First-principles data

HSE06 + SOC run on AgGaTe2 (space group P-4m2), holes finished: highest power factor over relaxation time (300 K) = 5.3 ×10¹⁰ W/(m K² s), highest power factor over relaxation time (600 K) = 21 ×10¹⁰ W/(m K² s), highest power factor over relaxation time (900 K) = 44 ×10¹⁰ W/(m K² s)
r²SCAN + SOC run on monoclinic CH₃NH₃AsO₂·H₂O (space group P2₁), conduction-band electrons finished: Seebeck coefficient at 900 K (doping 1e+18 per cm³) = -756 μV/K, Seebeck coefficient at 900 K (doping 1e+19 per cm³) = -558 μV/K, Seebeck coefficient at 900 K (doping 1e+20 per cm³) = -360 μV/K, Seebeck coefficient at 900 K (doping 1e+21 per cm³) = -168 μV/K
r²SCAN + SOC run on tetragonal LiInO₂, conduction-band electrons finished: highest power factor over relaxation time (300 K) = 2.3 ×10¹⁰ W/(m K² s), highest power factor over relaxation time (600 K) = 6.3 ×10¹⁰ W/(m K² s), highest power factor over relaxation time (900 K) = 12 ×10¹⁰ W/(m K² s)
r²SCAN+rVV10 run on rhombohedral KErTe₂ (space group R3̄m) finished: highest phonon frequency = 174 cm-1, highest longitudinal phonon frequency at gamma = 174 cm-1, mean phonon frequency = 101 cm-1, Debye temperature of the mean phonon frequency = 194 K, widest phonon gap = 0 cm-1, zero point energy = 18.8 meV/atom